According to RPBE//r²SCAN+rVV10, the etch step *NH2 + *NH → *N + NH3(g) (NH3 forming from NH2 and a neighbouring NH; once the site has reacted with 3 HF) on bare GaN(10-10) (0.99 nm² cell) (remark: not checked against measurements; the initial surface may have a lower form) has an activation energy E$_{a}$ of 2.86 eV and a reverse activation energy relative to the adsorbed products of 0.69 eV.
According to optB88-vdW//rev-vdW-DF2, the elementary step SiI$_{3}$CH$_{3}$* + * → SiI$_{2}$CH$_{3}$* + I* on Mo(110) (remark: the same calculation in rev-vdW-DF2 missed its lab check; it probably has a faster way to split; no saddle, as the path falls straight to the products; a reactant or product has no intact minimum; further bonds break past the saddle) has an E$_{max}$ of the proposed path vs. gas-phase reactant of -1.26 eV.
According to DFT (r2SCAN), amorphous Ga$_{2}$O$_{3}$ containing an O_i defect (site where the 0 charge state forms a peroxide anion, each O coordinated to two Ga, at 2.07 and 2.08 Å for one O and 1.92 and 1.96 Å for the other) (remark: a learned potential made the glass; not checked against measurements, and a related check on crystals missed; a single hole may be bound too weakly; one site in one model) has a (−/0) charge transition level below the CBM of 0.92 eV, a (2−/−) charge transition level below the CBM of 1.47 eV, a (−/0) charge transition level above the VBM of 1.37 eV and a (2−/−) charge transition level above the VBM of 0.83 eV.
According to PBEsol ΔSCF on r²SCAN+rVV10 geometries, a C atom (in a molecule with no bond to the surface; bonded to 2 H, O and C; one of 3 alike) of intact adsorbed (3-aminopropyl)triethoxysilane on hydroxylated α-cristobalite SiO$_{2}$(101) (single silanols, 4.9 OH/nm²) (surface coverage 0.61 nm⁻²) (remark: its lab check passed, but had no case like this) has a C 1s binding energy (referenced to the vacuum level of the adsorbate-free surface, calibrated to one measured line) of 292.21 eV.
According to LAK on r²SCAN geometries, a Zn atom (bonded to 3 O; to 4 O without the defect; 1.57 Å from the defect) at an O vacancy (charge 0; the missing O was bonded to 1 Ga and 3 Zn; nearest metals Zn at 1.3 Å, Zn at 1.6 Å, Zn at 1.8 Å, Ga at 2.3 Å and Zn at 3.3 Å) in amorphous Ga-Zn-O with Ga:Zn = 1:5 (remark: such values missed their lab check; a learned potential made the glass) has a ⁶⁷Zn C_Q of 10.7 MHz.
According to transition-state theory on rev-vdW-DF2//r²SCAN+rVV10, the reaction [C5H7O2]* + Mo(C6H6)2 → [C5H7O2]Mo(C6H6)* + C6H6 at a full inhibitor layer of acetylacetone (enol) (bound by Hacac → C5H7O2* + ½ H2; 3.4 per nm²) on clean TiN (100) facet (cell footprint 1.78 nm², gas pressure set to 10 Pa) (remark: not checked against measurements; a higher saddle may lie on the way; a spectator ligand has slipped on or left its metal; a structure isn't fully relaxed; an unconfirmed saddle; with estimated vibrations) has a lg of the reactive collision probability at the surface at 250 °C of -38.7.
At the B2GP-PLYP-D3(BJ)//ωB97X-D3(BJ) level, the gas-phase dissociative ionization e⁻ + AlMe2(NHMe) → AlMe(NHMe)⁺ + CH3 + 2 e⁻ (remark: not checked against measurements) shows a 0 K thermochemical threshold energy of 9.75 eV.
At the rev-vdW-DF2 level, Al(CH$_{2}$CHCH$_{2}$)(N(CH$_{3}$)$_{2}$)* on mixed Al/Ni-terminated NiAl(110) shows a Bader net charge Q$_{ads}$ of 0.25 e, a ΔΦ (after minus before adsorption) at one adsorbate per 0.94 nm² of -0.93 eV and a highest adsorbate normal-mode frequency (harmonic approximation) of 3122 1/cm.